First-principles data

hexagonal Hf4Zr5N10 (#194), (0001) slab; DFT (r2SCAN); surface formation energy: 0.3 J m⁻²
hexagonal Ti3MoC4 (#194), (10-10) slab; DFT (r2SCAN); surface formation energy: 2.5 J m⁻²